Computed values

We ran r2SCAN meta-GGA on In1 Ti8 (I4/mmm) and found that its volume is 18 Å³ per atom.